Calculated properties

LiRuF6 in R-3 was studied in r2SCAN+DMFT at 600 K with no U on the anions, paramagnetic, at long wavelengths, where its static electronic refractive index (DFT+DMFT) equals 1.81. Within r2SCAN+DMFT at 600 K with no U on the anions, paramagnetic, at long wavelengths, NiAs2O4 in #135 is found to have a static electronic refractive index (DFT+DMFT) of 2.049. Ca2NiWO6 in P21/c was studied in r2SCAN+DMFT at 600 K with no U on the anions, paramagnetic, at long wavelengths, where its static electronic refractive index (DFT+DMFT) equals 2.177. FeO in #71 was studied in PBEsol+DMFT at 600 K with no U on the anions, paramagnetic, at long wavelengths, where its static electronic refractive index (DFT+DMFT) equals 2.069. As measured, FeO (cubic, Fm-3m) has a refractive index of 2.32 (at 589 nm, 298 K). Within r2SCAN+DMFT at 600 K with no U on the anions, paramagnetic, at long wavelengths, V2In2O7 in #12 (remark: with a gap that is probably too wide) is found to have a static electronic refractive index (DFT+DMFT) of 3.022. Within PBEsol+DMFT at 600 K with no U on the anions, paramagnetic, at long wavelengths, Fe2GeO4 in Fd-3m is found to have a static electronic refractive index (DFT+DMFT) of 2.082.